First-principles data

DFT (LDA) predicts that WSeS [Cm] (remark: doubtful: it includes the strain energy of another functional's geometry) has an energy of mixing from WS2 and WSe2 in the R3m structure of -0.775 meV/atom.